Crystal, Symmetry, Case, Method, Electron affinity [eV], measured
Li2AgP (0001) surface, P63/mmc, 3.8 Å thick, DFT (PBE), 1.95, -
LuInO3 (0001) surface, R-3, 9.8 Å thick, r2SCAN+D3(BJ), 1.30, -
PbAl2HfO6 (11-20) surface, P-3m1, 7.0 Å thick, hybrid DFT (HSE06), 2.55, -
MoSeTe, C2/m, "ultrathin sheet, 2-layer", HSE06@PBE, 3.62, -
ordered In0.8Al0.2As (010) surface, Cm, 4.3 Å thick, hybrid DFT (HSE06), 3.31, -
LiF (001) surface, Fm-3m, 16.0 Å thick, HSE06@PBE, 0.72, "LiF (Fm-3m): electron affinity 1 eV (nanostructure, 15 nm nanocrystalline film on Si(001), not epitaxial, (e)"
MgBe2As2 (11-20) surface, P-3m1, 15.1 Å thick, DFT (PBEsol), 3.85, -
AlN, P-6m2, "ultrathin sheet, 3-layer", DFT (PBE), 2.67, AlN (P63mc): electron affinity 1.9 eV
SrAgSeF (100) surface, P4/nmm, 6.3 Å thick, DFT (PBE), 3.08, -
SnS, Pnma, "(010) surface, 8.0 Å film", WC, 4.07, "SnS (Pnma): electron affinity 3.65 eV (single crystal, 300 K, XPS and IPES)"
ordered Ga0.5Al0.5N, -, "film with its surfaces parallel to the (11-20) planes, thickness ~8 Å, Sc replacing the outermost Ga atoms", DFT (PBE), 2.10, -
tetragonal HfO2 (100) surface, -, 7.1 Å thick, HSE06@PBE, 1.39, HfO2 (phase not stated): electron affinity 2.5 eV